Calculations on a neutral Co atom interacting with a neutral Tc atom in vacuum (lowest state found, referenced to the free atoms) with scalar-relativistic LDA (remark: not checked against measurements) yield an interaction energy (1.2 Å apart) of 30.65 eV, an interaction energy (1.3 Å apart) of 15.35 eV, an interaction energy (1.4 Å apart) of 6.476 eV, an interaction energy (1.5 Å apart) of 1.494 eV, an interaction energy (1.6 Å apart) of -1.426 eV and an interaction energy (1.8 Å apart) of -4.032 eV.
Calculations on a neutral Si atom interacting with a neutral Pd atom in vacuum (lowest state found, referenced to the free atoms) with scalar-relativistic ωB97M-V (remark: not checked against measurements) yield an interaction energy (1.8 Å apart) of -1.412 eV and an interaction energy (2 Å apart) of -2.575 eV.